1. HfTiTa₂Ge₂ (space group I4mm): PET-MAD-S 1.6 (machine-learned potential) mean atomic volume 17.7 Å³ per atom